Simulation summary

According to r2SCAN+U, ferrous selenate (FeSeO4) (#31) has a bulk elastic modulus of 77 GPa. According to r2SCAN+rVV10, Br6PbPu (#12) has a Pb 6s orbital occupancy per atom of 2.0, a band center ε_6s − E_VBM of occupied Pb states of -6.58 eV, a Pb 6p orbital occupancy per atom of 1.3, a Pu 6d orbital occupancy per atom of 2.3, a Pu 5f orbital occupancy per atom of 5.0 and a band center ε_5f − E_VBM of occupied Pu states of -1.52 eV. At the r2SCAN+rVV10 level, Ge5Te6 (#12) shows a width of the hyperbolic frequency range of 0.00 eV and an average interband ε₂ between 800 and 2500 nm of 37. At the r2SCAN level, Pd5Pt4Ge4 (I4/m) shows a calculated band gap of 0.00 eV. At the r2SCAN+rVV10 level, LiScIn2I6 (R3) shows a Sc 3d orbital occupancy per atom of 1.6, an In 5s orbital occupancy per atom of 2.0, a band center ε_5s − E_VBM of occupied In states of -2.59 eV, an In 5p orbital occupancy per atom of 0.9, an I 5p orbital occupancy per atom of 5.4 and a band center ε_5p − E_VBM of occupied I states of -2.01 eV. At the r2SCAN+rVV10 level, GaSnSe3 (Cmc21) shows a ⟨q_Bader⟩(Ga) of 1.06 e, a ⟨q_Bader⟩(Sn) of 1.13 e and a ⟨q_Bader⟩(Se) of -0.73 e. At the r2SCAN level, Hf5N2 (#15) shows a density of electronic states at εF of 0.56 per eV per atom. According to r2SCAN, Fe2Ir5V (#42) has a single-crystal elastic constant C11 of 535 GPa, a single-crystal elastic constant C12 of 156 GPa, a single-crystal elastic constant C13 of 171 GPa, a single-crystal elastic constant C22 of 500 GPa, a single-crystal elastic constant C23 of 201 GPa and a single-crystal elastic constant C33 of 492 GPa. According to r2SCAN, CuNiTe4 (#12) has a width of the hyperbolic frequency range of 0.00 eV and an average interband ε₂ between 800 and 2500 nm of 56. At the r2SCAN level, Au5CdLi6 (#71) shows a volume of 15.1 Å³ per atom. At the r2SCAN+U level, Ca4Mn3SbO12 (P-1) shows a single-crystal elastic constant C44 of 113 GPa, a single-crystal elastic constant C55 of 101 GPa, a single-crystal elastic constant C66 of 68.7 GPa, a single-crystal elastic constant C14 of 0.3 GPa, a single-crystal elastic constant C15 of -1.7 GPa and a single-crystal elastic constant C16 of 1.9 GPa. At the HSE06 level, C16H12F5NO2 (#4) shows a calculated band gap of 3.84 eV. According to r2SCAN, Zr5Zn (Cmmm) has a density of electronic states at εF of 0.88 per eV per atom. At the r2SCAN+rVV10 level, Na4Se4Th (#12) shows a CBM effective mass of 1.30 m₀. According to r2SCAN, As2BaCu2 (#139) has an ωp of 4.23 eV, an rms Fermi velocity ⟨v_F²⟩^(1/2) of 5.35 ×10⁵ m/s, a ρ0λ product of 15.4 ×10⁻¹⁶ Ω m², an ωp,min of 3.24 eV, a plasma frequency along the direction where it is highest of 4.65 eV and an electrical resistivity times electron mean free path (ρ·λ) for transport along the best axis of 13.0 ×10⁻¹⁶ Ω m². At the r2SCAN+rVV10 shifted to the HSE06 gap level, KAmBr3 (Cmcm) shows a n∞ of 1.89, an electronic contribution to the dielectric constant of 3.56, an optical constant n at 589 nm of 2.10, an optical anisotropy Δn in the long-wavelength limit of 0.121, a 589 nm birefringence of 0.437 and a direct absorption edge (α = 1 μm⁻¹) of 2.18 eV.